DFT results

We ran r2SCAN on the (11-1) face of jadeite (NaAlSi2O6) in #15 (NaO termination above SiO) and found that its filled surface states above valence top is 1.87 eV, its empty surface states below conduction bottom is 0.11 eV and its tensile surface stress averaged over directions is 0.1 N/m.

When the (100) face of TiGeVO6 in #102 (3 O termination above TiGeV) is calculated with r2SCAN+U, the filled surface states above valence top is 0.78 eV and the tensile surface stress averaged over directions is 1.0 N/m.